First-principles data

Compound  Space group  Functional  Calculated smallest direct gap [eV]
delta-CsPbI3  Pnma  revTPSS  2.69